First-principles data

crystal	symmetry	case	theory	remark	E_form [eV/atom]
orthorhombic TaVSe5	Cmmm, No. 65	-	PBEsol	-	-0.15
monoclinic Zn2GaIn3O8	Cm, No. 8	-	LDA	-	-1.79
tetragonal copper(I) gallium oxide	P4mm, No. 99	-	r2SCAN+D3(BJ)	doubtful: it includes the strain energy of another functional's geometry	-0.82
RuCoIrPtSi8	Pmm2	-	PBE	doubtful: it includes the strain energy of another functional's geometry	-0.37
orthorhombic Na2TaNbO6	Pmm2, No. 25	-	SCAN	doubtful: it includes the strain energy of another functional's geometry	-2.85
trigonal HfZr2CN2	P-3m1, No. 164	-	PBEsol	-	-1.67
rhombohedral InGa2AlO6	R3, No. 146	-	LDA	doubtful: it includes the strain energy of another functional's geometry	-2.38
monoclinic Ga4AlBP6	Cm, No. 8	-	MACE-MPA-0 (machine-learned potential)	-	-0.32
tetragonal Ca3Hf3Cd2C2	P-4m2, No. 115	-	PBEsol	-	-0.08
trigonal Al4B2N3Sb3	P3m1, No. 156	-	LDA	doubtful: it includes the strain energy of another functional's geometry	-0.34
orthorhombic W3Ta2	Fmmm, No. 69	-	PET-OMAD-S (machine-learned potential)	-	-0.02
monoclinic In2Al2PSbAs2	C2, No. 5	-	PBEsol+D3(BJ)	doubtful: it includes the strain energy of another functional's geometry	-0.18
orthorhombic CsCaVF7	Cmcm, No. 63	-	PBE+U	-	-3.43
trigonal NbReS2Se2	P3m1, No. 156	-	LDA	-	-0.71
rhombohedral Y2Ni3PCl	R3m, No. 160	-	LDA	doubtful: it includes the strain energy of another functional's geometry	-0.70
orthorhombic PdNiSi2	Pmn21, No. 31	-	PET-OMat-S (machine-learned potential)	-	-0.45
trigonal Ga5Al3N8	P3m1, No. 156	-	PET-MAD-S 1.6 (machine-learned potential)	-	-1.04
orthorhombic lead zirconate titanate 50/50	Pmm2, No. 25	-	PBE	-	-2.40
kappa-carbide Fe3AlC	-	-	LDA	doubtful	-0.30
PbSnCSe	R3m	-	SevenNet-l3i5 (machine-learned potential)	doubtful: it includes the strain energy of another functional's geometry	0.53
trigonal MgZnO2	P3m1, No. 156	P3m1 configuration, 17% heteroatomic pairs	PBEsol	-	-2.07
monoclinic HfWO4	Pc, No. 7	-	BLYP	doubtful: it includes the strain energy of another functional's geometry	-2.79
trigonal In2PAs	P3m1, No. 156	-	SCAN	doubtful: it includes the strain energy of another functional's geometry	-0.32
hexagonal Fe7Ge4	P-6m2, No. 187	-	PET-OMat-S (machine-learned potential)	-	-0.06